## Rh-Zn compound RhZn$_5$ (Cmmm)
r²SCAN results
Rh–Zn nearest-neighbor distance: 2.65 Å
shortest Zn–Zn distance: 2.65 Å

## Mn-Ir compound MnIr$_3$ (Pmmn)
r2SCAN with spin–orbit coupling results
orbital moment of Mn for a-axis magnetisation: 0.088 μ_B
Mn orbital magnetic moment (spin quantization axis along c): 0.080 μ_B

## Ba-Mg-Ga compound BaMg$_3$Ga$_2$ (Immm)
r²SCAN results
PDOS(E$_F$) of barium 5d orbitals per eV per atom of Ba: 0.36
PDOS(E$_F$) of gallium 4s orbitals per eV per atom of Ga: 0.016
PDOS(E$_F$) of gallium 4p orbitals per eV per atom of Ga: 0.70

## Am$_2$CuO$_{14}$S$_2$Te$_2$ (P$\bar{1}$)
r²SCAN results
electron effective mass at 26° from [10$\bar{1}$]: 18 m₀
electron effective mass at 8° from [111]: 34 m₀